Simulation summary

HSE06 gives a near-interface V_O at Si(001)/SiO₂, interface model 3 (at a depth of 0.4 Å in amorphous SiO₂ from interface 1) (remark: one site in one model; shallow levels aren't counted) a stable charge across the gap of Si of 0.00 e.